Calculated properties

When the (100) surface of ThRh2Si2 (I4/mmm) (4.1 Å film) is calculated with r2SCAN+SOC, the work function Φ is 4.43 eV.
When the (111) L12-ordered PdFe$_3$ surface (6.4 Å thick film) is calculated with vdW-DF, the work function Φ is 4.63 eV.
When the (110) tetragonal VTaC$_2$ surface (#123) (8.6 Å thick film) is calculated with GGA-PBEsol, the work function Φ is 3.88 eV.
We ran DFT-LDA on the (0001) C40 tantalum disilicide surface (#181) (6.6 Å thick film) and found that its work function Φ is 4.43 eV. In the lab, TaSi2 (P6222) shows a work function of 4.71 eV (298 K).
We ran DFT-LDA on a freestanding sheet of monoclinic WNbS$_2$Se$_2$ (#6) (2-layer stack) and found that its work function Φ is 5.84 eV.
When the (100) tetragonal RuTaN surface (#129) (4.5 Å thick film) is calculated with GGA-PBEsol, the work function Φ is 4.05 eV.
When the (100) CrB-type YGe surface (8.6 Å thick film) is calculated with GGA-PBEsol, the work function Φ is 3.83 eV.
We ran r2SCAN+rVV10 on the (111) surface of YSn3 (Pm-3m) (5.3 Å film) and found that its work function Φ is 3.94 eV.
We ran optB86b-vdW on the (001) monoclinic PtIrSi$_2$ surface (#11) (6.1 Å thick film) and found that its work function Φ is 4.61 eV.
We ran GGA-PBE on the (10-10) surface of LiAg (P63/mmc) (5.1 Å film) and found that its work function Φ is 3.41 eV.
We ran WC on the (010) orthorhombic MnMo surface (#65) (16.9 Å thick film) (remark: doubtful) and found that its work function Φ is 4.29 eV.
We ran PBE+D3(BJ) on a freestanding sheet of monoclinic Nb$_2$TaSe$_6$ (#12) (1L) and found that its work function Φ is 4.94 eV.
We ran GGA-PBEsol on the (010) orthorhombic Zr$_2$HfN$_3$ surface (#71) (4.5 Å thick film) and found that its work function Φ is 2.70 eV.
When the (11$\bar{2}$0) trigonal PbSnGe$_2$ surface (#156) (6.7 Å thick film) is calculated with PBE+D3, the work function Φ is 4.69 eV.
We ran r²SCAN on the (11-20) surface of θ-TaN (P-6m2) (5.9 Å film) and found that its work function Φ is 4.54 eV. When TaN (phase not stated) is measured, the work function is 4.3 eV (film, approximate, gate metal).
When the (11-20) surface of HfNbC2 (P-6m2) (6.4 Å film) is calculated with GGA-PBEsol, the work function Φ is 3.74 eV.